[PBEsol] Ti2Rh2CoCuAl2 [P-4m2], Al-site Pb, 1 in 8: lattice parameter a = 4.251 Å, unit cell dimension c = 6.033 Å, mean distance between the dopant and its 8 nearest neighbours = 2.722 Å, change in average atomic volume = 2.190 %
[PBEsol] Ba2Zn3In2 [C2/m]: lattice parameter a = 12.70 Å, b = 4.568 Å, unit cell dimension c = 7.148 Å
[r2SCAN] SrY2O4 [Cmcm], Sr-site Na, 10% Na: lattice parameter a = 3.363 Å, b = 11.16 Å, unit cell dimension c = 11.06 Å, mean distance between the dopant and its 6 nearest neighbours = 2.648 Å, change in average atomic volume = -0.171 %
[r2SCAN] In7NP3As3 [Imm2], In-site Ti (site 7 of 7), 1 in 14: lattice parameter a = 4.146 Å, b = 4.147 Å, unit cell dimension c = 40.54 Å, mean distance between the dopant and its 4 nearest neighbours = 2.436 Å, change in average atomic volume = -0.793 %